First-principles data

We ran PBEsol on r²SCAN+rVV10 geometries on a shorted metal-ferroelectric-metal structure of Pca2_1 HfO<sub>2</sub>(001) with Au(111) as top and bottom electrodes (t<sub>FE</sub> = 8 cation layers, Au (fcc) strained to the FE, abrupt interfaces, single domain, P referenced to Fm-3m fluorite) (remark: the same calculation in HSE06 missed its lab check; an electrode reconstructed) and found that its hole barrier (interface that the polarization points toward) is 1.46 eV. We ran TASK on r²SCAN+rVV10 geometries on a shorted metal-ferroelectric-metal structure of Pca2_1 HfO<sub>2</sub>(001) with Pt(111) as top and bottom electrodes (t<sub>FE</sub> = 8 cation layers, Pt (fcc) strained to the FE, abrupt interfaces, single domain, P referenced to Fm-3m fluorite) (remark: the same calculation in HSE06 missed its lab check; the electrode is strained by up to 6.2%; an electrode reconstructed) and found that its hole barrier (interface that the polarization points toward) is 1.70 eV. We ran self-consistent HSE06 on r²SCAN+rVV10 geometries on (001)-oriented polar orthorhombic Hf<sub>0.5</sub>Zr<sub>0.5</sub>O<sub>2</sub> (space group Pca2_1) between short-circuited nitrogen-terminated MoN(0001) electrodes (t<sub>FE</sub> = 8 cation layers, ordered alloy, MoN (NiAs type) strained to match the FE, single domain, abrupt electrode/FE interfaces, P = 0 for cubic fluorite) (remark: the same calculation in HSE06 missed its lab check; the electrode is strained by up to 8.1%; an electrode reconstructed; a hybrid is unreliable in the metal) and found that its hole barrier (interface that the polarization points toward) is 2.07 eV.